DFT results

formula; space group; case; theory; result
MgH₂WO₅; P1̄; -; MACE-MPA-0 (machine-learned potential); elastic Debye temperature 366.6 K
CdO; -; (10-10) film, about 12 Å thick, with Mg for the outermost Cd; LDA; electron affinity 4.9 eV
r-BN; R3m; sheet, 2 layers; r²SCAN+rVV10; cleavage energy 0.4 J/m²
AlPN₂; C2/m; freestanding sheet, layer number N = 1; rev-vdW-DF2; ionization energy 6.2 eV